PET-MAD-S 1.6 (machine-learned potential) predicts that rock-salt CV in Fm3̄m (under biaxial strain of -1.6% in the (001) plane) has a strain energy per atom of 9.678 meV/atom and a ⟨σ∥⟩ (tension positive) of -11.34 GPa.
HSE06@PBE predicts that a two-dimensional (2D) nanosheet of GaSe (+1% uniaxial strain along the shortest lattice vector, other dimensions fixed) has an ionization potential (IP) of 6.26 eV.
DFT (PBEsol) gives A15 Cr3Pt in Pm-3n (started as P42/mmc) a density of states N(E) averaged over approximately EF ± 0.2 eV of 1.480 states/eV per atom and an E − E(Pm3̄n) of 0.000 meV/atom.
WC gives IrNiRu₂ in P6̄m2 a calculated VBM–CBM gap of 0.00 eV.
PBE+D3(BJ) predicts that Hf2ZrSSe5 in P3m1 (-0.8% biaxial strain in the (0001) plane) has a strain energy per atom of 1.385 meV/atom and a ⟨σ∥⟩ (tension positive) of -1.176 GPa.
PET-MAD-S 1.6 (machine-learned potential) gives a sheet of HfS2 (+4% uniaxial strain along a shortest lattice vector, other dimensions held) a strain energy per atom of 13.66 meV/atom and a uniaxial stress as force per unit width (positive for tension) of 2.794 N/m.
PET-MAD-S 1.6 (machine-learned potential) gives Hg₂SSe in R3̄m an incompressibility of 65 GPa.
HSE06@PBE gives Br₂CsIPb in Amm2 (ε_[100] = +3%, uniaxial) a calculated minimum direct energy gap of 1.994 eV.